Calculated properties

When Sb substituting for S in Cu2STe [P4mm] (12.5% Sb) is calculated with PBE+D3(BJ), the mean density of states in a window of roughly ±0.4 eV centred on E_F is 0.500 states/eV per atom.

We ran SevenNet-0 (machine-learned potential) on a Zr substitutional on Sc in cubic Laves phase ScFe2 (1 in 8) and found that its substitution energy is 0.0 eV.